Calculated properties

Crystal & Case & Method & Remark & Charge state stable for all Fermi levels in the Ge band gap [e] \\
\hline
O interstitial close to the Ge(001)/HfO$_2$ interface & 7.2 Å into the Ge from interface 2, the lower (001) face of Ge against HfO2, bonded to 2 Ge at charge 0 & r2SCAN & one site in one model; shallow levels aren't counted & 0.00 \\
H interstitial close to the Ge(110)/GeO$_2$ interface & 1.8 Å into the amorphous GeO2 from interface 2, bonded to 1 O at charge +1, bonded to 1 O at charge -1 & r2SCAN & one site in one model; shallow levels aren't counted; its depth differs with its charge & 1 \\